Simulation summary

Fe5In in Cmmm by MACE-MPA-0 (machine-learned potential) → lowest q = 0 optical phonon frequency ν_opt (minus sign if imaginary) 93.78 cm^-1
SrSbAsO6 in P-31m by MACE-MPA-0 (machine-learned potential) → V/N 14.1 A^3/atom
Pt6Cu2Zn in Fmmm by DFT-r2SCAN → ρ_calc 17.69 g/cm³, ⟨dNN⟩ 2.633 Å, lattice constant a 3.895 Å, b-axis lattice constant 11.25 Å, unit-cell parameter c 11.67 Å, mean distance d_avg of the 12 nearest atoms from the Pt site 2.740 Å
Mg4ZnGa in P4/mmm, +3% uniaxial deformation along [100] by optB88-vdW → density of electronic states g(E) within roughly 0.2 eV on either side of the Fermi level 0.365 states/eV per atom
ZnAt2 in I-42d by DFT (LDA) (remark: doubtful: it relaxed to a cell whose proportions differ from the given one's by over 8%) → elastic modulus C13 14.12 GPa, elastic modulus C33 25.33 GPa, elastic modulus C44 14.26 GPa, νH 0.260, longitudinal wave velocity of the polycrystalline aggregate 1.915 km/s, speed of sound (shear waves, polycrystal) 1.091 km/s
Mn2GeSe4 in I-42m by DFT-PBEsol → speed of sound (shear waves, polycrystal) 1.672 km/s, Debye temperature from elastic constants 192.9 K
γ-MoC in P-6m2 by vdW-DF-cx → density of electronic states g(E) within roughly 0.2 eV on either side of the Fermi level 0.213 states/eV per atom, average Fermi velocity 5.636 10⁵ m/s, arithmetic mean of the Voigt and Reuss shear moduli 250.7 GPa, isotropic Young's modulus in the Voigt–Reuss–Hill (VRH) scheme 612.2 GPa, elastic modulus C11 639.5 GPa, elastic modulus C12 228.1 GPa
AgCo4NiGa2 in R-3m by SevenNet-l3i5 (machine-learned potential) → elastic modulus C11 268.6 GPa, elastic modulus C12 130.8 GPa, elastic modulus C13 108.2 GPa, elastic modulus C33 190.9 GPa, elastic modulus C44 28.83 GPa